SrMg₂MoN₄ in I-42m / r²SCAN with independent particles and HSE06's gap, at long wavelengths / long-wave birefringence by independent particles: 0.012 / long-wave refractive index by independent particles: 2.38
KInZrBr₆ in R3 / r²SCAN+rVV10 with independent particles and HSE06's gap, at long wavelengths / long-wave birefringence by independent particles: 0.048 / long-wave refractive index by independent particles: 2.08